PBEsol + transition-state theory with r²SCAN vibrations run on Pd2Al3 (space group P-3m1), 0.2 at.% excess Al (remark: the same calculation in r2SCAN missed its lab check on diffusion in compounds; a lower path may exist) finished: diffusion activation energy Q in the c direction at 300 °C for net transport of entire formula units (not tracer diffusion) = 2.98 eV, common logarithm of the c-axis net-transport diffusivity (not the tracer value) of whole formula units in cm²/s at 100 °C = -42.1, common logarithm of the c-axis net-transport diffusivity (not the tracer value) of whole formula units in cm²/s at 300 °C = -27.8, common logarithm of the c-axis net-transport diffusivity (not the tracer value) of whole formula units in cm²/s at 400 °C = -24.0
ωB97M-V//ωB97X-D3(BJ) run on gas-phase dissociative ionization e⁻ + Zr(CF3)(OMe)3 → Zr(CF3)(OMe)2⁺ (rearranged) + OCH3 + 2 e⁻ (remark: not checked against measurements) finished: 0 K thermochemical threshold energy = 10.00 eV
rev-vdW-DF2//r²SCAN+rVV10 run on clean (0001) surface of ruthenium, MoO2Cl2 adsorbed on a full inhibitor layer of (dimethylamino)trimethylsilane (bound by SiMe3(NMe2) → SiC5H14N* + ½ H2; 1.9 per nm²), simulation cell cross-section 1.57 nm² (remark: not checked against measurements; it binds more strongly between the inhibitors) finished: adsorption energy of the intact molecule, negative when bound = -0.74 eV
DD-RSH-CAM run on tungstenite (WS2) (space group No. 194), Ru dopant on a W site finished: zero-phonon line for electron capture in charge state +1 = 1.26 eV, relaxation energy for electron capture in charge state +1 = 0.19 eV, average phonon energy ⟨ħω⟩ for electron trapping at a defect of charge +1 = 21 meV, lower bound on the Huang–Rhys factor S for electron capture in charge state +1 = 9.2, classical electron capture barrier for charge state +1 = 1.52 eV, vertical emission energy for radiative electron capture by the +1 state = 1.08 eV
PBEsol ΔSCF on r²SCAN+rVV10 geometries run on amorphous Si3N4 with 4.3 NH2 and 4.3 NH per nm², O atom (in C9H10O2Ru; bonded to C) of reacted RuCpEt(CO)2 (inserted into a surface Si-N bond), coverage 0.86 per nm² (remark: its lab check passed, but had no case like this; one small patch, and a learned potential made the glass; the surface is metastable, as it has a lower form; other products may be lower) finished: O 1s core-level binding energy (CLBE, from the surface's pre-adsorption vacuum level, aligned to one measured peak) = 536.31 eV
LDA on r²SCAN+rVV10 geometries run on a free-standing (101) film of 8 cation layers cut from polar orthorhombic (Pca21) HfO2, polar axis c, with 1 × (O²⁻ added on the positive face and O²⁻ taken off on the negative face) per 36 Å² cell (remark: not checked against measurements) finished: parent bulk phase energy with the monoclinic (P21/c) bulk set to zero = 48.6 meV per cation, E_vac at the face with positive polarisation charge referenced to E_vac at the face with negative polarisation charge = 1.20 eV
r²SCAN+rVV10 run on MgCp2 adsorbed on Si(100)-(2×1), with one NH2 and one H on each dimer, and every NH2 on the same side of the row, molecularly adsorbed at 0.85 per nm² (remark: partly dissociated, with a bond stretched by over 18%) finished: shortest Mg-N bond length between adsorbate and surface = 2.25 Å, largest change in Mg-C bond length on adsorption = 1.167 Å, maximum change in C–C bond length upon adsorption = -0.012 Å
r²SCAN-D4//ωB97X-D3(BJ) run on gas-phase dissociation BeMe → Be + CH3 (remark: not checked against measurements) finished: bond dissociation energy (BDE) at 0 K = 2.38 eV